DFT results

ωB97M-V//r²SCAN+rVV10 gives pivalic acid adsorbed on methylated amorphous SiO2 as a model for SiOCH, with 2.8 Si–CH3 nm⁻² and 1.4 OH nm⁻² (1.45 nm² cell) (remark: not checked against measurements; one patch of a glass that a learned potential made; the slab may have a lower form) a molecular adsorption energy (negative if bound) of -0.92 eV.